DFT results

crystal & symmetry & system & functional & remark & result \\
\hline
zincblende gallium monoarsenide & No. 216 & Te-vacancy pair ($\mathrm{Te_{As}}$–$\mathrm{V_{As}}$), overall spin moment 1 μB when the defect charge is +1, 0 μB when it is 0 & r2SCAN & one charge is never the lowest (negative U) & mass-weighted displacement ΔQ between the charge states (+1/0) 11.03 amu^½ Å; largest displacement of an atom between the charge states (+1/0) 0.89 Å \\
diamond-cubic Ge & Fd-3m & Al on Ge's site next to Al on Ge's site, net spin 1 μB at charge -1 and 0 μB at charge -2 & HSE06 & the pair isn't bound at some charges & mass-weighted displacement ΔQ between the charge states (-1/-2) 1.89 amu^½ Å; largest displacement of an atom between the charge states (-1/-2) 0.08 Å \\